Calculated properties

We ran r2SCAN meta-GGA on a Ga atom (bonded to 4 O; 3.96 Å from the defect) at interstitial H (charge -1; as a hydroxyl; nearest metals Ga at 2.3 Å, Zn at 2.4 Å, In at 2.6 Å, Zn at 2.9 Å and In at 3.0 Å) in InGaZnO₄ (amorphous, low density, 4.75 g/cm³) (remark: not checked against measurements; a learned potential made the glass; metals trap two of the electrons, and in HSE06 such forms are almost never as stable as charge +1; without the cell's charged background, about 0.2 eV higher per unit of positive charge; with the core hole its sign may differ) and found that its initial-state Ga 1s binding-energy shift (relative to its element's mean in the defect-free film) is 0.13 eV and its initial-state Ga 1s binding-energy shift (relative to the same atom without the defect) is -0.26 eV.
When a Ga atom (with a share of the trapped electrons; neighbours O at 1.84, 1.90 and 1.96 Å; nearest metal Ga at 2.46 Å; 4.71 Å from the defect) at an O vacancy holding one H (charge -1; as H on metal; the missing O was bonded to 3 Ga; nearest metals Ga at 1.7 Å, Ga at 1.8 Å, Ga at 2.5 Å, Ga at 3.0 Å and Ga at 3.7 Å) in amorphous Ga2O3 is calculated with r2SCAN meta-GGA (remark: not checked against measurements; a learned potential made the glass; metals trap two of the electrons, and in HSE06 such forms are almost never as stable as charge +1; without the cell's charged background, about 0.2 eV higher per unit of positive charge; with the core hole its sign may differ), the initial-state Ga 1s binding-energy shift (relative to its element's mean in the defect-free film) is -0.09 eV and the initial-state Ga 1s binding-energy shift (relative to the same atom without the defect) is -0.35 eV.
We ran r2SCAN meta-GGA on a Ga atom (bonded to 4 O; 3.23 Å from the defect) at an O vacancy holding one H (charge -1; as H on metal; the missing O was bonded to 2 In and 1 Ga; nearest metals In at 1.8 Å, In at 2.1 Å, Ga at 2.1 Å, In at 3.7 Å and Ga at 3.7 Å) in amorphous In-Ga oxide (In:Ga = 1:1) (remark: not checked against measurements; a learned potential made the glass; metals trap two of the electrons, and in HSE06 such forms are almost never as stable as charge +1; without the cell's charged background, about 0.2 eV higher per unit of positive charge; with the core hole its sign may differ) and found that its initial-state Ga 1s binding-energy shift (relative to its element's mean in the defect-free film) is 0.07 eV and its initial-state Ga 1s binding-energy shift (relative to the same atom without the defect) is 0.00 eV.